Computed values

formula, space group, method, mean Bader charge (Zr) [e], mean Bader charge (As) [e], mean Bader charge (P) [e]
ordered ZrAs0.2P0.8, Immm, DFT (r2SCAN), 1.74, -1.60, -1.77